rhombohedral indium sulfide (R-3c), (0001) surface plane by r2SCAN → surface formation energy 0.2 J m⁻²
monoclinic VFe3Si2 (C2/m), (11-2) surface plane by r2SCAN → surface formation energy 2.3 J m⁻²
orthorhombic VRh (Cmmm), (111) surface plane by r2SCAN → surface formation energy 2.8 J m⁻²
Mn2FeAl3 (C2/m), (11-2) surface by r2SCAN → surface formation energy 1.6 J m⁻²
monoclinic SbTeSe3 (P2_1/m), (31-1) surface plane by r²SCAN+rVV10 (remark: perhaps lowered by a distortion) → surface formation energy 0.2 J m⁻²
cubic MnSc2O4 (Fd-3m), (100) surface plane by r2SCAN (remark: may be polar) → surface formation energy 1.6 J m⁻²
tetragonal Cu3AsO4 (I-42m), (213) surface plane by r2SCAN (remark: perhaps lowered by a distortion) → surface formation energy 0.1 J m⁻²
rhombohedral Au2HgIn2Sn (R3m), (01-12) surface plane by r2SCAN → surface formation energy 0.6 J m⁻²
hexagonal ZnTi4N3 (P6_3/mmc), (10-10) surface plane by r2SCAN → surface formation energy 1.8 J m⁻²
orthorhombic BaZn2Si2O7 (Cmcm), (110) surface plane by r2SCAN → surface formation energy 0.8 J m⁻²
TaIr8 (I4/mmm), (411) surface by r2SCAN → surface formation energy 2.9 J m⁻²
rhombohedral ZrFe6Ge4 (R-3m), (02-21) surface plane by r2SCAN → surface formation energy 1.5 J m⁻²
rhombohedral Ga3O3N (R-3m), (10-10) surface plane by r2SCAN → surface formation energy 1.6 J m⁻²
Lu2CoGa8 (P4/mmm), (113) surface, no spin by r2SCAN → surface formation energy 1.2 J m⁻²
Ag2ZrTeO6 (R-3), (21-31) surface by r2SCAN → surface formation energy 1.1 J m⁻²
tetragonal Ag2Au3Zn3 (P4mm), (102) surface plane by r2SCAN → surface formation energy 1.0 J m⁻²
monoclinic Ca5P8 (C2/m), (010) surface plane by r2SCAN → surface formation energy 0.7 J m⁻²
RuPt7 (Fm-3m), (311) surface by r2SCAN → surface formation energy 2.1 J m⁻²
hexagonal yttrium oxysulfide (P-3m1), (01-11) surface plane by r2SCAN → surface formation energy 0.8 J m⁻²
ScAsTe (Pnma), (102) surface by r²SCAN+rVV10 (remark: may be polar) → surface formation energy 0.8 J m⁻²
trigonal Ti6C5 (P-3m1), (0001) surface plane by PBEsol → surface formation energy 1.9 J m⁻²
monoclinic Au2TeSe2 (C2/m), (111) surface plane by r²SCAN+rVV10 → surface formation energy 0.4 J m⁻²
orthorhombic CuHg2Te3 (Imm2), (110) surface plane by r²SCAN+rVV10 → surface formation energy 0.4 J m⁻²
trigonal ordered HgTe0.2S0.8 (P3m1), (11-20) surface plane by r²SCAN+rVV10 → surface formation energy 0.2 J m⁻²
cubic Fe5Co3 (Im-3m), (211) surface plane by r2SCAN → surface formation energy 2.9 J m⁻²
monoclinic Cu2CdIn2Se5 (Cm), (010) surface plane by r2SCAN → surface formation energy 0.5 J m⁻²
Zr3Ni3Sb4 (I-43d), (310) surface, no spin by r2SCAN (remark: may be polar) → surface formation energy 1.4 J m⁻²
orthorhombic RbAuS (Cmcm), (102) surface plane by r²SCAN+rVV10 (remark: perhaps lowered by a distortion) → surface formation energy 0.3 J m⁻²
hexagonal Sc3Hf2Sb3 (P6_3/mcm), (10-10) surface plane by r2SCAN → surface formation energy 1.2 J m⁻²
ZnSe (P6222), (10-11) surface by r²SCAN+rVV10 → surface formation energy 0.6 J m⁻² [expt.: ZnSe (F-43m): surface energy 0.6 J/m² ((110) face, fracture energy, fracture experiments)]
monoclinic aluminum chloride (C2/m), (010) surface plane by r²SCAN+rVV10 → surface formation energy 0.3 J m⁻²
trigonal BaCa2P2 (P-3m1), (10-11) surface plane by r2SCAN → surface formation energy 0.5 J m⁻²